First-principles data

crystal	space group	case	theory	remark	result
clean Ru(0001)	-	reaction HfCp(NMe2)3 → Hf(C5H5)(NMe2)2* + NMe2* (HfCp(NMe2)3 = (cyclopentadienyl)tris(dimethylamido)hafnium) at a full inhibitor layer of 1,2,4-triazole (bound by triazole → C2H3N3*; 3.8 per nm²), less one molecule per cell,, slab cell with a surface area of 1.57 nm²	optB88-vdW//r2SCAN+rVV10	not checked against measurements	reaction energy (from the separated reactants to the adsorbed products) -0.77 eV
α-As2Te3	C2/m	C on As's site, on the 4i site with 3 Te neighbours at a mean 2.67 Å	DFT-HSE06	-	distance from the C atom to its nearest neighbour, Te (charge +1) 2.04 Å; displacement of the C atom from the lattice site (charge +1) 0.88 Å; distance from the C atom to its nearest neighbour, Te (charge 0) 2.08 Å; displacement of the C atom from the lattice site (charge 0) 0.81 Å